DFT results

outward diffusion of O at the Si-terminated C54-TiSi2(111) surface, axes a < b < c, the most weakly bound atom of an adsorbed layer of 4.4 O atoms/nm² (3 per cell), with the others left on the surface, from its most stable site 2.15 to 4.3 Å deep to that up to 2.15 Å deep / RPBE on rescaled rev-vdW-DF2 geometries (remark: not checked against measurements; the clean surface is partly reconstructed; not the effective barrier, as the route passes a lower minimum that would trap the atom) / energy of the saddle point relative to the starting site, without zero-point energy 0.45 eV
inward diffusion of H at the Ni/Si-terminated NiSi(111) surface, axes b < a < c, the most weakly bound atom of an adsorbed layer of 10.4 H atoms/nm² (8 per cell), with the others left on the surface, from its most stable site up to 2.15 Å deep to that 2.15 to 4.3 Å deep / RPBE on rescaled rev-vdW-DF2 geometries (remark: not checked against measurements; not the effective barrier, as the route passes a lower minimum that would trap the atom) / energy of the saddle point relative to the starting site, without zero-point energy 0.84 eV
outward diffusion of N at the Si-terminated hexagonal MoSi2(10-11) surface, the most weakly bound atom of an adsorbed layer of 9.8 N atoms/nm² (7 per cell), with the others left on the surface, from its most stable site 2.15 to 4.3 Å deep to that up to 2.15 Å deep / BEEF-vdW on rescaled rev-vdW-DF2 geometries (remark: not checked against measurements; the layer reconstructs the surface, and other reconstructions may be lower; a whole plane shifted sideways, so it may depend on the slab's size; not the effective barrier, as the route passes a lower minimum that would trap the atom) / energy of the saddle point relative to the starting site, without zero-point energy 0.22 eV
migration of the F atom deeper into TaSi2 at its Si-terminated (10-12) surface, the most weakly bound atom of an adsorbed layer of 4.9 F atoms/nm² (5 per cell), with the others left on the surface, from its most stable site up to 2.15 Å deep to that 2.15 to 4.3 Å deep / r2SCAN+rVV10 on rescaled rev-vdW-DF2 geometries (remark: not checked against measurements; a host atom moved far off its site; a lower route may have been missed; the saddle leads to a state with a displaced host atom; not the effective barrier, as the route passes a lower minimum that would trap the atom) / energy of the saddle point relative to the starting site, without zero-point energy 1.13 eV